ωB97M-V//ωB97X-D3(BJ) predicts that I⁻ production by DEA to gas-phase CHBrI2 with CHBrI as the neutral fragment (remark: not checked against measurements) has a thermodynamic energy threshold E_thr at 0 K of -1.07 eV.

PBE0-D3(BJ)//ωB97X-D3(BJ) gives the gas-phase dissociative electron attachment e⁻ + SnCl4(NCMe) → SnCl3(NCMe) + Cl⁻ (NCMe: acetonitrile) (remark: not checked against measurements) a thermodynamic energy threshold E_thr at 0 K of -0.15 eV.